At the AM05 level, Ba6Au3As2P [Immm] (remark: doubtful: it includes the strain energy of another functional's geometry) shows an energy of mixing from Ba2AuP and Ba2AuAs in the Fm-3m structure of -0.393 meV/atom.